## amorphous SiO2 with 4.1 OH per nm², band of the Hf-O stretch of OH bonded to Hf (one mode per cell) at the reacting site after the step (O)2HfCl2* + H2O → (O)2HfCl(OH)* + HCl (earlier: HfCl4 binds at O-H and loses Cl as HCl, then the grafted group loses Cl as HCl to another O-H), 1.5 nm² cell
PBEsol results
remark: not checked against measurements; one small patch, and a learned potential made the glass; the product may have lower forms; less sure, as it couples to atoms that were held; rough, from few k-points
IR intensity per cell summed over both in-plane directions: 62 km/mol